Calculated properties

Within r2SCAN ΔSCF on r2SCAN+rVV10 geometries, a surface Hf atom (bonded to 5 O, and to O of the adsorbate; 0.8 Å below the adsorbate-free surface's top heavy atom) beside intact adsorbed CO2 on clean (001) face of HfO2 in the monoclinic phase (surface coverage 0.95 nm⁻²) (remark: its lab check passed, but had no case like this; the surface is metastable, as it has a lower form; less sure for a transition metal in a compound) is found to have a ΔBE(Hf 4f7/2) vs. the substrate peak of 0.13 eV, a Hf 4f7/2 core-level shift excluding final-state screening, relative to the same line of the substrate of -0.05 eV and a screening component of the substrate-referenced hafnium 4f7/2 binding-energy shift of 0.18 eV.